DFT results

formula  symmetry  functional  mean separation ⟨d⟩ between vanadium and its 9 closest neighbors [Å]
triclinic V$_3$Nb$_3$Hf$_2$S$_{12}$  P1  DFT-HSE06  2.640
triclinic V$_5$NbHf$_2$S$_{12}$  P1  DFT-HSE06  2.597